## ScS2 in C2/m, #12
revTPSS results
calculated electronic band gap: 1.51 eV

## NiCu in Pm-3m, #221
GW (G0W0 from PBEsol) results
calculated electronic band gap: 0.00 eV

## SrY3Zn2 in P4/mmm, #123
r²SCAN results
calculated electronic band gap: 0.00 eV

## ScIn2Al in P4/mmm, on the lattice of YIn2Al
HSE results
calculated electronic band gap: 0.00 eV

## MgGaAlSe2STe in P1
HSE results
calculated electronic band gap: 2.87 eV

## Hf3Ru2Ni in P4/mmm, #123
PBEsol+DMFT results
calculated electronic band gap: 0.00 eV

## GaO in F-43m, #216
GGA-PBEsol results
calculated electronic band gap: 0.00 eV

## Be4ZrTi in Immm, #71, -0.5% biaxial strain parallel to (001)
HISS results
calculated electronic band gap: 0.00 eV